Calculated properties

ilmenite-type SnCdO3 (under uniaxial strain of -1.5% in the [11-20] direction) was studied in r²SCAN, where its average lateral strain equals 0.571 %.

Within HLE17, BeKP [#187] is found to have a theoretical Eg of 2.11 eV.

Within HSE, Tl4SbBi3 [P-43m] is found to have a Hill-averaged Poisson ratio of 0.314, a polycrystalline longitudinal elastic wave velocity vl of 2.477 km/s, a transverse wave speed cT in a polycrystalline solid of 1.290 km/s and a Debye characteristic temperature from elastic data of 125.8 K.

Within MACE-MPA-0 (machine-learned potential), Al4TiY [#216] is found to have a polycrystalline longitudinal elastic wave velocity vl of 7.241 km/s, a transverse wave speed cT in a polycrystalline solid of 4.310 km/s and a Debye characteristic temperature from elastic data of 541.5 K.